SCAN predicts that TiTaCo6 (P4/mmm) (remark: doubtful: it includes the strain energy of another functional's geometry) has a formation energy from the elements of -0.14 eV/atom.
DFT-r2SCAN predicts that PtNi3Ge4 (R3) (remark: doubtful: it includes the strain energy of another functional's geometry) has a formation energy from the elements of -0.10 eV/atom.
MACE-MPA-0 (machine-learned potential) gives Bh CoPt (P-6m2) a formation energy from the elements of -0.04 eV/atom. Measurements on CoPt (P4/mmm) find a formation enthalpy of -26.8 kJ/mol (ordered).
PBE+U predicts that Mg2MnFe2O5 (P1) has a formation energy from the elements of -2.21 eV/atom.
PET-OMAD-S (machine-learned potential) gives Hf3B2 (P63/mmc) a formation energy from the elements of -0.30 eV/atom.
optB88-vdW gives 3R-MoSSe (R3m) a formation energy from the elements of -0.85 eV/atom.
RPBE gives Bi2YAlO6 (P4/mmm) (remark: doubtful: it includes the strain energy of another functional's geometry) a formation energy from the elements of -1.63 eV/atom.
DFT-PBE gives SnMoN2Br2 (P-6m2) a formation energy from the elements of 0.04 eV/atom.
DFT-PBEsol predicts that BaSnTi2O6 (P4/mmm) has a formation energy from the elements of -2.76 eV/atom.
DFT-PBE gives ScInAl2N4 (P2/m) (remark: doubtful: it includes the strain energy of another functional's geometry) a formation energy from the elements of -0.86 eV/atom.
SevenNet-0 (machine-learned potential) predicts that TiSn2GeO8 (Cmm2) has a formation energy from the elements of -2.00 eV/atom.
DFT-PBEsol gives RuCoNiAl6 (P3m1) a formation energy from the elements of -0.33 eV/atom.
DFT-r2SCAN gives Mn4C2AsCl (P-6m2) a formation energy from the elements of -0.20 eV/atom.
DFT-PBE predicts that TaW3O8 (Pmmm) has a formation energy from the elements of -2.01 eV/atom.
DFT (LDA) predicts that Hf3Si3N8 (Imm2) has a formation energy from the elements of -1.44 eV/atom.
DFT-r2SCAN gives W2CoNi (Pmmm) (remark: doubtful: it includes the strain energy of another functional's geometry) a formation energy from the elements of 0.16 eV/atom.
PBE+U predicts that Na2V3SeO8 (R-3m) has a formation energy from the elements of -2.09 eV/atom.
DFT (LDA) gives TiPb3O6 (P4/mmm) a formation energy from the elements of -1.75 eV/atom.
DFT-PBEsol gives LaBiAl2O6 (P4/mmm) a formation energy from the elements of -2.80 eV/atom.
MACE-MPA-0 (machine-learned potential) gives Pb2TiZrO6 (Pmm2) (remark: doubtful: it relaxed to a cell whose proportions differ from the given one's by over 8%) a formation energy from the elements of -2.52 eV/atom.
DFT-r2SCAN predicts that WSiC2 (P3m1) (remark: doubtful: it includes the strain energy of another functional's geometry) has a formation energy from the elements of 0.18 eV/atom.
DFT (LDA) gives InBP2 (P3m1) (remark: doubtful: it includes the strain energy of another functional's geometry) a formation energy from the elements of 0.14 eV/atom.
DFT-r2SCAN predicts that Mg3CdZn2Se6 (P3m1) has a formation energy from the elements of -1.12 eV/atom.
PET-OMat-S (machine-learned potential) predicts that FeGa2Se4 (P-42m) (remark: not the ground state) has a formation energy from the elements of -0.44 eV/atom.